Calculated properties

## Pd2Ni [I4/mmm, no. 139]
r2SCAN results
remark: doubtful: the result may have an error that comes from the set-up or the analysis
wavenumber of the lowest-lying optical phonon at the Brillouin zone centre (negative if imaginary): -52.53 1/cm

## TiPtO4 [I41md, no. 109]
HSE06 results
theoretical density: 8.050 g cm⁻³
average nearest-neighbor distance: 1.939 angstrom
unit-cell parameter a: 6.469 angstrom
c lattice constant: 6.052 angstrom
average Ti-site bond length (6 nearest neighbors): 1.948 angstrom

## chromium diboride [R-3m, no. 166], lattice parameters set to MoB2 values
LDA (VWN) results
average DOS within approximately ±0.2 eV of the Fermi level: 0.545 states/eV per atom

## chalcopyrite AgTlSe2 [I-42d, no. 122]
PBEsol results
bulk elastic modulus: 50 GPa

## NbAl4 [R-3m, no. 166]
r2SCAN results
average DOS within approximately ±0.2 eV of the Fermi level: 0.492 states/eV per atom
direction-averaged Drude plasma frequency: 6.846 eV
basal-plane Drude plasma energy ħω_p: 7.576 eV
unscreened plasma frequency along c: 5.082 eV
product of resistivity and electron mean free path, averaged over directions: 8.472 10⁻¹⁶ Ω m²
in-plane ρ0 × λ (⊥ c): 7.300 10⁻¹⁶ Ω m²

## TlAsTe2 [R3m, no. 160]
r2SCAN results
electron effective mass m*: 0.19 m₀

## Mg4Rh4PbSi3 [I4mm, no. 107]
PET-MAD-S 1.6 (machine-learned potential) results
elastic constant C44: 28.01 GPa
Poisson's ratio (Hill): 0.304
longitudinal sound velocity vl (polycrystalline): 4.851 km/s
transverse sound velocity vt of the polycrystalline aggregate: 2.575 km/s
Debye temperature from elastic wave velocities: 330.7 K

## LuInS2 [R3m, no. 160]
r2SCAN0 results
theoretical lowest direct bandgap: 3.390 eV

## strontium peroxide [Cmcm, no. 63], ε_biax = -1% in the (001) plane
r2SCAN results
wavenumber of the lowest-lying optical phonon at the Brillouin zone centre (negative if imaginary): 93.74 1/cm
relative permittivity εr (electronic contribution, averaged over directions): 2.687
zero-frequency electronic refractive index (directional average): 1.639

## Mn2FeGe3 [Cmmm, no. 65]
PBEsol results
total magnetic moment per atom: 0.87 μB/atom

## Na2PtI6 [R-3, no. 148], +3% strain along [11-20], no Poisson relaxation
rVV10 results
theoretical lowest direct bandgap: 1.101 eV

## BaSr2Cu3O6 [C2/m, no. 12]
LDA results
remark: doubtful: it includes the strain energy of another functional's geometry
ΔE_mix vs. P4/mmm SrCuO2 and P4/mmm BaCuO2: 13.54 meV/atom